DFT results

With HSE06, we obtain for a (110) surface slab of TiPd<sub>2</sub>Sn (about 9 Å thick, with Pt for the outermost Pd) a computed E<sub>g</sub> of 0.00 eV.

Calculations on MgZr2Pt (space group P4mm) with r²SCAN yield an E<sub>f</sub> of -0.57 eV atom⁻¹.